PBEsol on HSE06 geometries gives gallium-site zinc adjacent to an arsenic monovacancy in ZB GaAs (q = -1, S = 1/2, approximate Cs symmetry) (remark: this charge is never the stable one) a net unpaired spin on all arsenic atoms combined of 0.37 electrons, a net unpaired spin on all gallium atoms combined of 0.62 electrons and a net unpaired spin on all zinc atoms combined of 0.01 electrons.